Calculated properties

| Formula | System | Theory | Remark | σAC (2D stress along armchair, positive for tension) [N/m] | σ_2D along the zigzag direction (tensile > 0) [N/m] |
|---|---|---|---|---|---|
| SnS-structured monolayer SnSe | biaxial strain: -1%, starting geometry for relaxation: polar | r²SCAN | not checked against measurements | -0.36 | -0.59 |
| monolayer SnS in the SnS-type structure | biaxial strain: +4%, starting geometry for relaxation: polar | r²SCAN | not checked against measurements | 0.93 | 1.84 |
| SnS-structured monolayer GeS | biaxial strain: -1%, starting geometry for relaxation: polar | r²SCAN | not checked against measurements | -0.37 | -0.72 |
| SnS-structured monolayer SnTe | +4% strain in the ZZ direction, AC lattice constant fixed, relaxed from a polar geometry | r²SCAN | not checked against measurements | 0.52 | 1.42 |